Simulation summary

Calculations on the reaction Ge-H* + SiH3(NiPr2) → Ge-SiH3* + HNiPr2 (ligand exchange on a hydrogen-ended surface) on Ge(111) surface with every top-layer Ge atom singly H-terminated (1.25 nm² supercell) with r²SCAN+rVV10 yield a ZPE correction to the activation barrier, relative to the adsorbed state of 0.12 eV, a ZPE correction to the apparent activation barrier, measured from the separated reactants of 0.13 eV, a change in zero-point energy on adsorption, before reaction of 0.01 eV and a zero-point energy correction to the reaction energy from the separated reactants to the separated products of 0.08 eV. Calculations on the reaction O-H* + AlMe2(OiPr) → O-AlMe(OiPr)* + CH4 (first ligand exchange) on chlorinated α-Al2O3(0001), with 5.1 terminal Cl and 5.1 bridging OH per nm² (1.37 nm² cell) with r²SCAN+rVV10 yield a ZPE correction to the activation barrier, relative to the adsorbed state of -0.08 eV, a ZPE correction to the apparent activation barrier, measured from the separated reactants of -0.05 eV, a change in zero-point energy on adsorption, before reaction of 0.03 eV and a zero-point energy correction to the reaction energy from the separated reactants to the separated products of 0.00 eV. With r²SCAN+rVV10, we obtain for the reaction H2(g) + CH3* → H* + CH4(g) (exchange with a surface group; the molecule's H atom bonds to the surface group's C atom, and the rest of the molecule stays on the surface) at a surface In atom on otherwise clean InN(11-20) surface (neighbouring N atom carrying H, lateral cell area 1.40 nm²) a ZPE correction to the activation barrier, relative to the adsorbed state of -0.04 eV, a ZPE correction to the apparent activation barrier, measured from the separated reactants of 0.05 eV, a change in zero-point energy on adsorption, before reaction of 0.09 eV and a zero-point energy correction to the reaction energy from the separated reactants to the separated products of 0.14 eV. With r²SCAN+rVV10, we obtain for the etch step (*N)3Si(NH2) + HF(g) → (*N)2SiF(NH2) + *NH (HF breaking the Si-N back bond) on β-Si<sub>3</sub>N<sub>4</sub>(10-10) with surface group densities of 4.5 nm⁻² for NH<sub>2</sub> and 4.5 nm⁻² for NH (cell area 1.32 nm²) a zero-point energy correction to the barrier relative to the adsorbed reactant of 0.00 eV, a change in zero-point energy from the separated reactants to the transition state of 0.05 eV, a change in zero-point energy upon adsorption, before reaction of 0.06 eV and a change in zero-point energy from the separated reactants to the product of 0.11 eV. With r²SCAN+rVV10, we obtain for the ligand transfer F* + HCOOH → HCOO* + HF, which hands HCOO to a top Si atom (originally bonded to 3 O and 1 F) on amorphous SiO<sub>2</sub> film surface carrying 4.1 fluorine atoms per nm² (1.45 nm² supercell) (remark: one patch of a glass that a learned potential made; the surface is metastable, as it has a lower form) a ZPE correction to the activation energy from the adsorbed state of -0.06 eV, a zero-point vibrational energy correction to the TS energy, with separated reactants as the zero of energy of -0.02 eV, a ZPVE correction to the adsorption energy before reaction of 0.04 eV and a zero-point energy correction to the reaction energy, from separated reactants to separated products of -0.08 eV. With r²SCAN+rVV10, we obtain for the etch step Br2(g) → Br (held as an anion, near the surface but with no covalent bond to it) + Br (on a further Si and its neighbour Si), with the surface's Si-Si parted (the first reaction of Br2 near the Si-Si chain bond of (*Si)(*SiH)2SiBr) on (110)-oriented silicon in which every top surface atom carries one H atom (cell area 1.25 nm²) a zero-point energy correction to the barrier relative to the adsorbed reactant of 0.00 eV, a change in zero-point energy from the separated reactants to the transition state of 0.01 eV, a change in zero-point energy upon adsorption, before reaction of 0.01 eV and a change in zero-point energy from the separated reactants to the product of 0.02 eV. With r²SCAN+rVV10, we obtain for the ligand transfer Cl* + Hdmae → dmae* + HCl (dmae = 2-dimethylaminoethoxide), which hands dmae to a top Hf atom (originally bonded to 4 O and 3 Cl) on m-HfO<sub>2</sub>(-111) chlorinated to 9.2 Cl per nm² (1.31 nm² supercell) (remark: includes the strain of a crowded layer) a ZPE correction to the activation energy from the adsorbed state of -0.16 eV, a zero-point vibrational energy correction to the TS energy, with separated reactants as the zero of energy of -0.09 eV and a ZPVE correction to the adsorption energy before reaction of 0.07 eV. Calculations on the reaction NH2N(CH3)2(g) → NH2* + N(CH3)2* (dissociative adsorption; NH2 goes to the N rest atom and N(CH3)2 to the Al adatom) at an adatom and the nearest rest atom (bare Al and bare N) on clean AlN(000-1)-2×2 with Al adatoms (1.00 nm² cell) with r²SCAN+rVV10 yield a ZPE correction to the activation barrier, relative to the adsorbed state of -0.13 eV, a ZPE correction to the apparent activation barrier, measured from the separated reactants of -0.04 eV and a change in zero-point energy on adsorption, before reaction of 0.09 eV. Calculations on the ligand transfer O* + BBr3 → O-BBr2* + Br*, which hands Br to a top Zr atom (originally bonded to 6 O) on unmodified (-111) face of monoclinic-phase ZrO<sub>2</sub> (1.33 nm² supercell) with r²SCAN+rVV10 (remark: the saddle covers only a later part of the step) yield a ZPE correction to the activation energy from the adsorbed state of -0.01 eV and a zero-point vibrational energy correction to the TS energy, with separated reactants as the zero of energy of 0.03 eV. With r²SCAN+rVV10, we obtain for the etch step (*N)(*O)2Si(NH2) + HF(g) + NH3(g) → (*N)(*O)2SiF + NH3(g) + NH3(g) (HF replacing NH2, with NH3 as the proton's relay) on amorphous Si<sub>2</sub>N<sub>2</sub>O with surface concentrations [NH<sub>2</sub>] = 1.7 nm⁻², [OH] = 3.4 nm⁻² and [NH] = 3.4 nm⁻² (reacting Si: initial d(Si-O) = 1.63, 1.64 Å, d(Si-N) = 1.71, 1.72 Å, 1.71 Å bond broken, 1.18 nm² supercell) (remark: a proton is already shared or passed in the adsorbed state; one patch of a glass that a learned potential made; one site of one small amorphous model; other bonds change too; the saddle covers only a later part of the step; the saddle may be that of another motion; the surface is metastable, as it has a lower form) a zero-point energy correction to the barrier relative to the adsorbed reactant of 0.01 eV. With r²SCAN+rVV10, we obtain for the reaction Ta(NMe2)5 → Ta(NMe2)4* + NMe2* (dissociative adsorption) on clean (111) surface of Cu (0.88 nm² supercell) (remark: crowded by its periodic images) a ZPE correction to the activation barrier, relative to the adsorbed state of -0.03 eV and a ZPE correction to the apparent activation barrier, measured from the separated reactants of -0.04 eV.